orthorhombic Al1 Li2 Na3 O8 Si2 (Cmce, No. 64) by r2SCAN => formation enthalpy -2.69 eV/atom